DFT results

Task: estimate the PBEsol result for Ca2LaO3 [#164].
Answer: single-crystal elastic constant C33 217.8 GPa, single-crystal elastic constant C44 81.43 GPa, Poisson's ratio (Hill) 0.243, polycrystalline longitudinal elastic wave velocity vl 6.551 km s⁻¹, transverse acoustic velocity vT in polycrystalline form 3.815 km s⁻¹ and Debye temperature from elastic constants 516.3 K

Task: estimate the PBEsol result for PtNi2Si4 [#166].
Answer: single-crystal elastic constant C33 391.3 GPa, single-crystal elastic constant C44 85.88 GPa, Poisson's ratio (Hill) 0.331, polycrystalline longitudinal elastic wave velocity vl 6.049 km s⁻¹, transverse acoustic velocity vT in polycrystalline form 3.039 km s⁻¹ and Debye temperature from elastic constants 426.2 K

Task: estimate the PBEsol result for Sc4AsS3 [#139].
Answer: single-crystal elastic constant C33 255.4 GPa, single-crystal elastic constant C44 39.26 GPa, Poisson's ratio (Hill) 0.257, polycrystalline longitudinal elastic wave velocity vl 6.729 km s⁻¹, transverse acoustic velocity vT in polycrystalline form 3.847 km s⁻¹ and Debye temperature from elastic constants 487.7 K

Task: estimate the HSE06 result for Nb2AgC [P63/mmc].
Answer: single-crystal elastic constant C33 241.8 GPa, single-crystal elastic constant C44 29.50 GPa, Poisson's ratio (Hill) 0.333, polycrystalline longitudinal elastic wave velocity vl 5.319 km s⁻¹, transverse acoustic velocity vT in polycrystalline form 2.660 km s⁻¹ and Debye temperature from elastic constants 359.3 K

Task: estimate the PBEsol result for CaY2Ru [#123].
Answer: single-crystal elastic constant C33 68.16 GPa, single-crystal elastic constant C44 18.29 GPa, intraband plasma frequency ωp (isotropic average) 3.082 eV, Drude plasma frequency for light polarized in the basal plane 2.756 eV, c-axis Drude plasma frequency 3.648 eV and ρ0λ averaged over transport directions 21.72 10⁻¹⁶ Ω m²

Q: What does PBEsol give for ZrMoCN [P-6]?
A: The single-crystal elastic constant C33 is 512.7 GPa, the single-crystal elastic constant C44 is 114.8 GPa, the Poisson's ratio (Hill) is 0.314, the polycrystalline longitudinal elastic wave velocity vl is 7.292 km s⁻¹, the transverse acoustic velocity vT in polycrystalline form is 3.796 km s⁻¹ and the Debye temperature from elastic constants is 554.1 K.

Q: What does N12 give for Na2AgAuTe2 [#187]?
A: The single-crystal elastic constant C33 is 25.11 GPa, the single-crystal elastic constant C44 is 6.48 GPa, the Poisson's ratio (Hill) is 0.338, the polycrystalline longitudinal elastic wave velocity vl is 2.728 km s⁻¹, the transverse acoustic velocity vT in polycrystalline form is 1.350 km s⁻¹ and the Debye temperature from elastic constants is 151.6 K.

Q: What does PBEsol give for LiCaScF6 [#174]?
A: The single-crystal elastic constant C33 is 160.3 GPa, the single-crystal elastic constant C44 is 53.88 GPa, the Poisson's ratio (Hill) is 0.304, the polycrystalline longitudinal elastic wave velocity vl is 6.486 km s⁻¹, the transverse acoustic velocity vT in polycrystalline form is 3.439 km s⁻¹ and the Debye temperature from elastic constants is 521.0 K.

Q: What does PBEsol give for RbCsPtC2 [#156]?
A: The single-crystal elastic constant C33 is 309.2 GPa, the single-crystal elastic constant C44 is 4.80 GPa and the Poisson's ratio (Hill) is 0.316.

Q: What does PBEsol give for ScTiRu [#189]?
A: The single-crystal elastic constant C33 is 162.6 GPa, the single-crystal elastic constant C44 is 43.73 GPa, the Poisson's ratio (Hill) is 0.392, the polycrystalline longitudinal elastic wave velocity vl is 5.314 km s⁻¹, the transverse acoustic velocity vT in polycrystalline form is 2.241 km s⁻¹ and the Debye temperature from elastic constants is 291.9 K.

Q: What does PBEsol give for YZrCu [#129]?
A: The single-crystal elastic constant C33 is 142.5 GPa, the single-crystal elastic constant C44 is 28.73 GPa, the Poisson's ratio (Hill) is 0.345, the polycrystalline longitudinal elastic wave velocity vl is 4.307 km s⁻¹, the transverse acoustic velocity vT in polycrystalline form is 2.096 km s⁻¹ and the Debye temperature from elastic constants is 251.2 K.

Task: estimate the PBEsol result for ordered Rb0.5K0.5CaSb [#99].
Answer: single-crystal elastic constant C33 31.33 GPa, single-crystal elastic constant C44 6.18 GPa, Poisson's ratio (Hill) 0.291, polycrystalline longitudinal elastic wave velocity vl 3.177 km s⁻¹, transverse acoustic velocity vT in polycrystalline form 1.725 km s⁻¹ and Debye temperature from elastic constants 169.1 K

Task: estimate the rVV10 result for Ge3Bi2S6 [#160].
Answer: single-crystal elastic constant C33 41.36 GPa, single-crystal elastic constant C44 20.08 GPa and Poisson's ratio (Hill) 0.296

Task: estimate the PBEsol result for Rb2LiOCl [P4/mmm].
Answer: single-crystal elastic constant C33 78.74 GPa, single-crystal elastic constant C44 10.56 GPa, Poisson's ratio (Hill) 0.256, polycrystalline longitudinal elastic wave velocity vl 3.913 km s⁻¹, transverse acoustic velocity vT in polycrystalline form 2.242 km s⁻¹ and Debye temperature from elastic constants 259.1 K

Q: What does PBEsol give for Ag2ScGaSe4 [#82]?
A: The single-crystal elastic constant C33 is 72.65 GPa, the single-crystal elastic constant C44 is 12.49 GPa, the Poisson's ratio (Hill) is 0.413, the polycrystalline longitudinal elastic wave velocity vl is 3.710 km s⁻¹, the transverse acoustic velocity vT in polycrystalline form is 1.427 km s⁻¹ and the Debye temperature from elastic constants is 163.8 K.

Task: estimate the PBEsol result for LaZnSi [#194].
Answer: single-crystal elastic constant C33 122.8 GPa, single-crystal elastic constant C44 63.94 GPa, Poisson's ratio (Hill) 0.205, polycrystalline longitudinal elastic wave velocity vl 5.302 km s⁻¹, transverse acoustic velocity vT in polycrystalline form 3.228 km s⁻¹ and Debye temperature from elastic constants 380.5 K

Q: What does HSE06 give for Hf2Ta3Pt [#166]?
A: The single-crystal elastic constant C33 is 321.9 GPa, the single-crystal elastic constant C44 is 86.89 GPa, the Poisson's ratio (Hill) is 0.306, the polycrystalline longitudinal elastic wave velocity vl is 4.339 km s⁻¹, the transverse acoustic velocity vT in polycrystalline form is 2.295 km s⁻¹ and the Debye temperature from elastic constants is 285.4 K.

Q: What does PBEsol give for B2GaAl2N5 [#119]?
A: The single-crystal elastic constant C33 is 459.6 GPa, the single-crystal elastic constant C44 is 193.1 GPa, the Poisson's ratio (Hill) is 0.236, the hardness (Vickers, empirical estimate) is 24.13 GPa, the polycrystalline longitudinal elastic wave velocity vl is 10.57 km s⁻¹ and the transverse acoustic velocity vT in polycrystalline form is 6.215 km s⁻¹.

Task: estimate the PBEsol result for Au2AgZn4 [R-3m].
Answer: single-crystal elastic constant C33 148.3 GPa, single-crystal elastic constant C44 15.27 GPa, Poisson's ratio (Hill) 0.402, polycrystalline longitudinal elastic wave velocity vl 3.586 km s⁻¹, transverse acoustic velocity vT in polycrystalline form 1.452 km s⁻¹ and Debye temperature from elastic constants 193.2 K

Task: estimate the PBEsol result for TiTaInC [P63mc].
Answer: single-crystal elastic constant C33 282.6 GPa, single-crystal elastic constant C44 112.5 GPa, Poisson's ratio (Hill) 0.234, polycrystalline longitudinal elastic wave velocity vl 5.604 km s⁻¹, transverse acoustic velocity vT in polycrystalline form 3.304 km s⁻¹ and Debye temperature from elastic constants 443.3 K

Task: estimate the HSE12s result for Ni2AuIn [#123].
Answer: single-crystal elastic constant C33 193.1 GPa, single-crystal elastic constant C44 95.93 GPa, Poisson's ratio (Hill) 0.318, polycrystalline longitudinal elastic wave velocity vl 4.395 km s⁻¹, transverse acoustic velocity vT in polycrystalline form 2.270 km s⁻¹ and Debye temperature from elastic constants 311.7 K

Q: What does HSEsol give for Y2SiS [#123]?
A: The single-crystal elastic constant C33 is 223.6 GPa, the single-crystal elastic constant C44 is 44.55 GPa, the Poisson's ratio (Hill) is 0.229, the polycrystalline longitudinal elastic wave velocity vl is 6.029 km s⁻¹, the transverse acoustic velocity vT in polycrystalline form is 3.576 km s⁻¹ and the Debye temperature from elastic constants is 418.4 K.

Q: What does PBEsol give for Lu2AsO2 [I4/mmm]?
A: The single-crystal elastic constant C33 is 151.9 GPa, the single-crystal elastic constant C44 is 12.98 GPa, the Poisson's ratio (Hill) is 0.333, the polycrystalline longitudinal elastic wave velocity vl is 3.771 km s⁻¹, the transverse acoustic velocity vT in polycrystalline form is 1.887 km s⁻¹ and the Debye temperature from elastic constants is 246.9 K.

Task: estimate the PBEsol result for Hf2TiGeC4 [#156].
Answer: single-crystal elastic constant C33 211.6 GPa, single-crystal elastic constant C44 41.83 GPa, Poisson's ratio (Hill) 0.362, polycrystalline longitudinal elastic wave velocity vl 5.375 km s⁻¹, transverse acoustic velocity vT in polycrystalline form 2.503 km s⁻¹ and Debye temperature from elastic constants 347.8 K